Calculated properties

Q: What does r2SCAN on HSE06 geometries give for a defect pair of a substitutional F impurity at the O site and a substitutional Mg impurity at the Hf site in m-hafnium(IV) oxide (charge 0, spin 1/2, on the O site with 3 Hf at a mean 2.08 Å, about C1 symmetry, nucleus: F with 1 Mg at 2.07 Å and 2 Hf at 2.14 to 2.23 Å, part of the defect, 2.72 Å from the atom with the most spin) (remark: this charge is never the stable one)?
A: The Voronoi spin population of the atom is 0.002 electrons.